DFT results

TiPd4Ge3 in I4/mmm by PET-OMat-S (machine-learned potential) => elastic stiffness c11 169.7 GPa, elastic stiffness c12 97.25 GPa, elastic stiffness c13 119.5 GPa, elastic stiffness c33 133.3 GPa, elastic stiffness c44 -2.05 GPa
MnIr2Ge in Fm-3m by PBEsol (remark: doubtful: the cell is unstable against strain in DFT) => elastic stiffness c11 195.1 GPa, elastic stiffness c12 276.1 GPa, elastic stiffness c44 101.5 GPa
bcc hafnium by LDA+SOC (remark: doubtful: the cell is unstable against strain in DFT) => elastic stiffness c11 86.54 GPa, elastic stiffness c12 121.9 GPa, elastic stiffness c44 46.11 GPa
CdSiS in P3m1 by rev-vdW-DF2 => elastic stiffness c11 82.42 GPa, elastic stiffness c12 13.89 GPa, elastic stiffness c13 5.93 GPa, elastic stiffness c33 32.24 GPa, elastic stiffness c44 -6.78 GPa
La2Ru3CoPb4 in P-4m2 by PET-OMat-S (machine-learned potential) => elastic stiffness c11 88.55 GPa, elastic stiffness c12 66.01 GPa, elastic stiffness c13 69.41 GPa, elastic stiffness c33 124.9 GPa, elastic stiffness c44 -2.32 GPa
Fe3CoPdIr in P3m1 by PBEsol => elastic stiffness c11 281.7 GPa, elastic stiffness c12 161.5 GPa, elastic stiffness c13 132.1 GPa, elastic stiffness c33 376.8 GPa, elastic stiffness c44 45.98 GPa, Poisson's ratio (Voigt–Reuss–Hill average) 0.419
Fe2PtCoNi4 in P4/mmm by PBEsol => elastic stiffness c11 303.9 GPa, elastic stiffness c12 185.7 GPa, elastic stiffness c13 181.6 GPa, elastic stiffness c33 321.9 GPa, elastic stiffness c44 148.0 GPa, Poisson's ratio (Voigt–Reuss–Hill average) 0.296
Na2I3BrF2 in I4mm by PET-MAD-S 1.6 (machine-learned potential) => elastic stiffness c11 21.16 GPa, elastic stiffness c12 22.18 GPa, elastic stiffness c13 7.70 GPa, elastic stiffness c33 39.48 GPa, elastic stiffness c44 6.57 GPa
ordered Na0.5K2.5P in P3m1 by PBEsol (remark: doubtful: the cell is unstable against strain in DFT) => elastic stiffness c11 21.48 GPa, elastic stiffness c12 22.87 GPa, elastic stiffness c13 4.43 GPa, elastic stiffness c33 39.24 GPa, elastic stiffness c44 2.87 GPa
La4RhAu2In in R-3m by MACE-MPA-0 (machine-learned potential) => elastic stiffness c11 60.21 GPa, elastic stiffness c12 57.14 GPa, elastic stiffness c13 40.87 GPa, elastic stiffness c33 87.03 GPa, elastic stiffness c44 11.41 GPa
Bi2Au2Sn in P3m1 by MACE-MPA-0 (machine-learned potential) (remark: doubtful: it relaxed to a cell whose proportions differ from the given one's by over 8%) => elastic stiffness c11 47.59 GPa, elastic stiffness c12 43.24 GPa, elastic stiffness c13 37.66 GPa, elastic stiffness c33 49.80 GPa, elastic stiffness c44 14.36 GPa
Ac2Sc4O8IBr in I4/mmm by MACE-MPA-0+D3(BJ) (machine-learned potential) => elastic stiffness c11 195.6 GPa, elastic stiffness c12 43.26 GPa, elastic stiffness c13 16.25 GPa, elastic stiffness c33 57.57 GPa, elastic stiffness c44 -23.76 GPa